DFT results

With RPBE//rev-vdW-DF2, we obtain for adsorbed Ta(CH3O)4(NH3) on ε-TaN(10-11) (N termination) (remark: the same calculation in rev-vdW-DF2 missed its lab check) a reaction energy of formation from solid tantalum and the gases CH4, H2O, NH3 and H2 of 0.18 eV. Calculations on one He atom in amorphous SiOₓ with x = 1.5 (modelled as Si44O66) with transition-state theory on r²SCAN+rVV10 (remark: not checked against measurements; the glass is a bond-switching model; uncertain by an order of magnitude or more; a real film may be far more permeable) yield a log10 permeability in mol/(m s Pa) at 25 °C (dilute-gas limit, median of 5 cells) of -16.4, a log10 permeability in mol/(m s Pa) at 200 °C (dilute-gas limit, median of 5 cells) of -15.2, a log10 permeability in mol/(m s Pa) at 400 °C (dilute-gas limit, median of 5 cells) of -14.5 and a log10 permeability in mol/(m s Pa) at 900 °C (dilute-gas limit, median of 5 cells) of -13.9. With harmonic transition-state theory on r²SCAN+rVV10//rev-vdW-DF2, we obtain for SiIN(CH3)2* dissociation to SiN(CH3)2* and I* on Mo/Si-terminated t-MoSi2(110) (remark: the same calculation in rev-vdW-DF2 missed its lab check on barriers; an adsorbate has partly split; the saddle has no imaginary mode on a rigid slab) a base-10 logarithm of the forward reaction rate constant in s⁻¹ at 200 °C of 13.0, a base-10 logarithm of the forward reaction rate constant in s⁻¹ at 300 °C of 13.1 and a base-10 logarithm of the forward reaction rate constant in s⁻¹ at 400 °C of 13.1. With GGA-PBEsol, we obtain for the band of the Si-H stretch of SiH bonded to three Si (2 modes per cell) beside the reacting site before the step SiH3Cl(g) → SiH3* + Cl* (at two bonded surface atoms (bare Si and bare Si)) on otherwise H-covered Si(110) (1.3 nm² cell) an intensity-weighted centroid of the harmonic frequencies of 2082 cm-1. With r²SCAN+rVV10, we obtain for the reaction As-Se + H2 → As-H + H-Se of one molecule with one As-Se bond in amorphous As2Se3 (at one 2.67 Å bond picked for a low transition state, with the attacked As bonded to 3 Se, and the leaving Se to 2 As at an angle of 108° to the bond, at the transition state) (remark: a learned potential made the glass) a partial-Hessian imaginary frequency (remaining host atoms fixed) of 300 cm-1, a distance between the attacked As and the leaving Se of 4.00 Å, a distance between the attacked As and the attacking H of the molecule of 1.92 Å, a H(attacking)–H(transferred) distance of 0.85 Å and an interatomic distance between the departing Se and the migrating H of 1.93 Å. Calculations on the reaction ZrBr* → Zr* + Br* on Si-terminated ZrSi2(021) (axes c < a < b) with optB88-vdW//rev-vdW-DF2 (remark: the same calculation in rev-vdW-DF2 missed its lab check) yield a barrier height from the adsorbed reactant to the transition state of 1.17 eV. With LAK on r²SCAN+rVV10 geometries, we obtain for 2H-WSe2 (P63/mmc) substitutionally doped with antimony to 3.2×10²⁰ cm⁻³ (1% of the selenium sites) (bulk layered host at its undoped r2SCAN+rVV10 lattice constants, regularly spaced neutral dopants, without spin-orbit effects) (remark: not checked against measurements) a M_rms·V_cell for dopant scattering of holes (q = 1.16 Å⁻¹, states 0.22 eV from Ev) of 19 eV Å³. Calculations on the reaction O-H* + Zr(MeCp)2Me(OMe) → O-Zr(MeCp)2(OMe)* + CH4 (first ligand exchange) on hydroxylated monoclinic ZrO2 (-111) with a bridging OH density of 4.5 nm⁻² (lateral cell size 1.33 nm²) with r²SCAN+rVV10 (remark: not checked against measurements; includes a rearrangement of the surface) yield an initial-state adsorption energy ΔE_ads (negative if energetically favourable) of -1.80 eV. Calculations on an In atom (bonded to 5 O; 3.13 Å from the defect) at interstitial H (charge +1; as a hydroxyl; nearest metals Zn at 2.3 Å, Zn at 2.5 Å, In at 2.6 Å, In at 2.8 Å and In at 2.8 Å) in amorphous oxide with a metal composition of In:Ga:Zn = 3:1:1 with LAK on r²SCAN geometries (remark: such values missed their lab check, which had only other elements; a learned potential made the glass; includes a lasting rearrangement of the glass) yield a C_Q(¹¹⁵In) of 279 MHz. With r²SCAN+rVV10//rev-vdW-DF2, we obtain for Ru(acac)3* ⟶ Ru(CH3C(O)CHC(CH2)O)(acac)2* + H* over Ru(0001) at a precoverage of 15.7 Si nm⁻² (1.59 nm² cell, acac: acetylacetonate) (remark: the same calculation in rev-vdW-DF2 missed its lab check on clean surfaces' barriers; the search may have missed a lower arrangement of the layer; it binds differently on the clean surface; the clean surface's cell may differ in width) an ETS(covered) − ETS(clean), both relative to the gas phase of 3.09 eV. Calculations on an O atom (bonded to 3 Ga; 3.86 Å from the defect) at interstitial H (charge +1; as a hydroxyl; nearest metals Ga at 2.4 Å, Ga at 2.7 Å, Ga at 3.1 Å, Ga at 3.3 Å and Ga at 3.3 Å) in amorphous Ga2O3 with r²SCAN (remark: not checked against measurements; a learned potential made the glass; without the cell's charged background, about 0.2 eV higher per unit of positive charge; with the core hole its sign may differ) yield an O 1s binding energy shift in the initial-state approximation, relative to the O mean in the pristine film of -0.37 eV and a ΔEB(O 1s, initial state) with respect to the same site in the defect-free cell of 0.03 eV. With HSE06, we obtain for the vacancy-Hf pair (V_O–Hf_Al) in alpha-Al2O3 (charge -1, spin 1, about C1 symmetry, nucleus: O with 4 Al at 1.85 to 2.08 Å, 3.24 Å from the atom with the most spin) (remark: the ground state is unsure) a smallest-magnitude principal value of the ¹⁷O hyperfine tensor of -16.3 MHz, a ¹⁷O principal hyperfine coupling constant (middle by magnitude) of -16.7 MHz, a principal component of A(¹⁷O) with the largest absolute value of -25.1 MHz and a core correction A1c to the ¹⁷O Fermi-contact hyperfine coupling of 2.09 MHz. Calculations on an ordered monolayer of the amine C6H7N (R-NH2 → RNH2*, R = phenyl) on bare NiAl(110) (4.33 molecules per nm², 2 per cell) with rev-vdW-DF2 (remark: this kind of calculation missed its lab check; such changes were mostly too negative) yield a WF shift vs. uncoated substrate of -2.14 eV. With r²SCAN, we obtain for a Zn atom (bonded to 4 O; 3.32 Å from the defect) at an O vacancy holding one H (charge -1; as H on metal; the missing O was bonded to 3 Ga; nearest metals Ga at 1.5 Å, Ga at 1.9 Å, Ga at 2.0 Å, Zn at 2.5 Å and Zn at 3.4 Å) in amorphous oxide of Ga and Zn in the atomic ratio 1:2 (remark: not checked against measurements; a learned potential made the glass; it may ionize in a larger cell; metals trap two of the electrons, and in HSE06 such forms are almost never as stable as charge +1; without the cell's charged background, about 0.2 eV higher per unit of positive charge; with the core hole its sign may differ) a Zn 1s binding energy shift in the initial-state approximation, relative to the Zn mean in the pristine film of -0.22 eV and a ΔEB(Zn 1s, initial state) with respect to the same site in the defect-free cell of -0.10 eV. With r²SCAN, we obtain for an O atom (bonded to 4 Zn; 2.96 Å from the defect) at an O vacancy holding two H (charge +2; as one H on metal and a hydroxyl; the missing O was bonded to 4 Zn; nearest metals Zn at 1.7 Å, Zn at 2.0 Å, Zn at 2.2 Å, Zn at 2.6 Å and In at 3.1 Å) in amorphous oxide of In and Zn in the atomic ratio 1:5 (remark: not checked against measurements; a learned potential made the glass; includes a lasting rearrangement of the glass; without the cell's charged background, about 0.2 eV higher per unit of positive charge; with the core hole its sign may differ) an O 1s binding energy shift in the initial-state approximation, relative to the O mean in the pristine film of 0.59 eV and a ΔEB(O 1s, initial state) with respect to the same site in the defect-free cell of 0.27 eV. Calculations on one Pt atom on an otherwise adsorbate-free monoclinic HfO2(-111) slab with GGA-PBEsol (remark: the same calculation in r2SCAN+rVV10 missed its lab check on metal adatoms; the adatom is metastable, as it's lower once it enters or rearranges the surface) yield an energy change on adsorbing an isolated atom on the surface (negative if bound) of -3.592 eV.